DFT results

wurtzite GaN (P6_3mc, No. 186), molybdenum interstitial, charge +3, spin 3/2, about Cs symmetry, nucleus: Ga with 4 N at 1.93 to 2.00 Å, 3.68 Å from the atom with the most spin, mean of 2 alike / r2SCAN on HSE06 geometries / ⁶⁹Ga quadrupolar coupling constant CQ 15.0 MHz / integrated spin magnetization in the atom's Voronoi volume 0.010 electrons